DFT results

r2SCAN meta-GGA gives the (10-10) surface of NbCu2 (P6/mmm) a γ_surf of 2.5 J m-2.

r2SCAN meta-GGA predicts that AlTi4Se4S4 (F-43m, #216) has a heat of formation of -1.4 eV/atom.

r2SCAN meta-GGA gives Ca2Ti3O8 (C2/m) a ρ of 3.66 g/cm3, a ΔE vs. competing phases of 8 meV per atom and a cohesive energy per atom of 6.56 eV/atom.

r2SCAN+rVV10 gives Mg2ZnTe3 (Cmc2_1, #36) a ρ of 4.35 g/cm3, a ΔE vs. competing phases of 13 meV per atom and a cohesive energy per atom of 2.97 eV/atom.

r2SCAN meta-GGA gives Rb3SbSe3 (P2_13, #198) a net magnetic moment μ of 0.0 μB/atom.

r2SCAN, harmonic gives BaZn (Pm-3m, #221) a min ω_opt(Γ) (r2SCAN, < 0 if imaginary) of 100 cm-1, a r2SCAN wavenumber of the highest optical mode at Γ excluding the non-analytical term of 100 cm-1, a lowest phonon frequency at cell-doubling wave vectors from r2SCAN (negative values denote imaginary modes) of 38 cm-1, a frequency of the leading phonon instability in r²SCAN (negative, 0 if no mode is unstable) of 0 cm-1, an upper limit of the r2SCAN phonon spectrum of 100 cm-1 and an average phonon frequency (r2SCAN) of 69 cm-1.

r2SCAN+rVV10 gives the (111) surface plane of Cs2TeS4 (C2/m, #12) a γ_surf of 0.3 J m-2.

HSE06 hybrid DFT predicts that Ca3BN3 (P4/mmm, #123) has a computed min. direct gap of 1.36 eV.

HSE06 hybrid DFT gives Gd3YO6 (R-3) a maximum local magnetic moment of 6.86 μ_B, a magnetization of 0.00 T and an energy of the lowest non-ferromagnetic order relative to the ferromagnetic state of -2 meV per magnetic atom.

r2SCAN meta-GGA gives the (11-22) surface plane of Ti5Sn3O (P6_3/mcm, #193) a vacuum work function of 4.0 eV.

r2SCAN meta-GGA predicts that the (103) surface plane of Tc2FeAl3 (Pmmm, #47) has a γ_surf of 1.9 J m-2.

r2SCAN meta-GGA predicts that Ta8CN7 (Fm-3m, #225) has a volume of 11 Å^3/atom.

r2SCAN meta-GGA gives the (110) surface of Si2BP (I-42d) a γ_surf of 1.9 J m-2.

r2SCAN meta-GGA gives the (211) surface plane of cubic perovskite BaVO3 a γ_surf of 0.5 J m-2.

r2SCAN meta-GGA gives the (010) surface plane of MgOsO4 (Cmmm, #65) a γ_surf of 0.8 J m-2.

r2SCAN meta-GGA predicts that BaZnPF (P4/nmm) has a heat of formation of -2.1 eV/atom.

r2SCAN meta-GGA predicts that K3Ca2SbO6 (C2/m, #12) has a volume of 15 Å^3/atom.

r2SCAN meta-GGA predicts that Ca3ScAu4 (Im-3m, #229) has a computed E_g of 0.0 eV.

r2SCAN meta-GGA gives LaCdAl (C2/m, #12) a net magnetic moment μ of 0.0 μB/atom.

r2SCAN+DMFT on the frontier bands at 600 K predicts that Ge2Mo2O7 (C2/m) has an instantaneous on-site magnetic moment along a single axis from dynamical mean-field theory applied to the frontier bands of 2.99 μ_B.

r2SCAN meta-GGA gives Ca2TiSnGe2O10 (P-1, #2) a ρ of 4.61 g/cm3, a ΔE vs. competing phases of 1 meV per atom and a cohesive energy per atom of 5.60 eV/atom.

r2SCAN meta-GGA predicts that PdAu (R-3m) has a ρ of 15.56 g/cm3, a ΔE vs. competing phases of 37 meV per atom, a cohesive energy per atom of 3.84 eV/atom and a density of states at the Fermi level of 0.57 per eV per atom.

r2SCAN meta-GGA predicts that the (10-11) surface plane of BaAgP (P6_3/mmc, #194) has a γ_surf of 0.7 J m-2.

r2SCAN+rVV10 gives Al2VO5 (Cmcm, #63) a ρ of 3.85 g/cm3, a ΔE vs. competing phases of 58 meV per atom and a cohesive energy per atom of 6.39 eV/atom.

AFQMC on cohesion (against r2SCAN+rVV10) gives BaAg2Se2 (P-3m1, #164) an auxiliary-field quantum Monte Carlo correction to the cohesive energy of -0.26 eV/atom.

r2SCAN+rVV10 predicts that Ca2P2S6 (P2_1/c, #14) has a K_0 of 41 GPa.

r2SCAN meta-GGA predicts that Ti5CO2N2 (R-3m, #166) has a heat of formation of -2.1 eV/atom.

r2SCAN+rVV10 gives the (20-1) surface plane of GeI2Br2 (C2/c, #15) a γ_surf of 0.1 J m-2.

r2SCAN+rVV10 predicts that Al11O15N (P1, #1) has a K_0 of 223 GPa.

r2SCAN+rVV10 predicts that CaZnSbH (P4/nmm) has a net magnetic moment μ of 0.0 μB/atom.

r2SCAN meta-GGA predicts that CrB-type vanadium monoboride (Cmcm, #63) has a K_0 of 288 GPa.

r2SCAN+DMFT at 600 K with a fixed double counting, paramagnetic predicts that TiCuSi (Pnma) has a computed paramagnetic-phase band gap from dynamical mean-field theory of 0.0 eV, an effective mass enhancement from dynamical mean-field theory of 1.20, a γ per formula unit (DMFT) of 4.4 mJ/(mol K²), a maximum instantaneous local moment along a single axis (DMFT) of 1.62 μ_B and a maximum persistent local magnetic moment along one axis in the paramagnetic state (DMFT) of 0.20 μ_B.